Calculated properties

- CaPdCu4 in F-43m: hybrid DFT (HSE06) density of electronic states g(E) within roughly 0.2 eV on either side of the Fermi level 0.230 states/eV per atom, Hill shear modulus 38.75 GPa, Hill-averaged Young's modulus 102.2 GPa, C11 140.6 GPa, C12 70.15 GPa, C44 41.29 GPa
- tetragonal MoZn3 in P4/mmm, at the lattice parameters of TaZn3: r2SCAN+SOC density of electronic states g(E) within roughly 0.2 eV on either side of the Fermi level 0.686 states/eV per atom, avg. Fermi velocity v_F 3.723 10⁵ m/s
- hexagonal MgRh5 in P-62m, (0001)-plane biaxial strain: -1%: HSE03 density of electronic states g(E) within roughly 0.2 eV on either side of the Fermi level 0.750 states/eV per atom, E_strain 4.008 meV/atom, mean in-plane stress σ_∥ (positive = tensile) -4.572 GPa
- Ni7Al in I4/mmm, -0.75% biaxial strain in the (100) plane: DFT (r2SCAN) density of electronic states g(E) within roughly 0.2 eV on either side of the Fermi level 0.968 states/eV per atom, spin polarization P close to the Fermi level -59.02 %, maximum local spin moment 0.741 Bohr magnetons, E_strain 1.033 meV/atom, mean in-plane stress σ_∥ (positive = tensile) -1.976 GPa
- cubic Laves phase TaCr2: N12-SX density of electronic states g(E) within roughly 0.2 eV on either side of the Fermi level 0.477 states/eV per atom
- hexagonal SrAu2Al3 in P6/mmm: DFT (LDA) density of electronic states g(E) within roughly 0.2 eV on either side of the Fermi level 0.349 states/eV per atom
- orthorhombic Rh2Ni3 in Immm, ε_biax = -1.5% in the (100) plane, all other strains zero: HSE03 density of electronic states g(E) within roughly 0.2 eV on either side of the Fermi level 0.415 states/eV per atom, spin polarization P close to the Fermi level -47.74 %, maximum local spin moment 1.134 Bohr magnetons, E_strain -11.54 meV/atom, mean in-plane stress σ_∥ (positive = tensile) -4.175 GPa
- orthorhombic Na4In2PSb in Amm2, at the lattice parameters of Na4Ag2PSb: r2SCAN+SOC density of electronic states g(E) within roughly 0.2 eV on either side of the Fermi level 0.480 states/eV per atom
- InTi2C in R3m, on the lattice of MgTi2C: rev-vdW-DF2 density of electronic states g(E) within roughly 0.2 eV on either side of the Fermi level 0.397 states/eV per atom, avg. Fermi velocity v_F 3.610 10⁵ m/s
- orthorhombic Fe5Pt in Cmmm: DFT (PBEsol) density of electronic states g(E) within roughly 0.2 eV on either side of the Fermi level 0.696 states/eV per atom, spin polarization P close to the Fermi level -32.69 %, maximum local spin moment 2.689 Bohr magnetons
- TiCuGa2 in P4/mmm: hybrid DFT (HSE06) density of electronic states g(E) within roughly 0.2 eV on either side of the Fermi level 0.293 states/eV per atom, avg. Fermi velocity v_F 6.664 10⁵ m/s, Hill shear modulus 74.11 GPa, Hill-averaged Young's modulus 185.7 GPa, C11 204.9 GPa, C12 86.93 GPa
- trigonal La3N2S in P-3m1: PBEsol+D3(BJ) density of electronic states g(E) within roughly 0.2 eV on either side of the Fermi level 0.234 states/eV per atom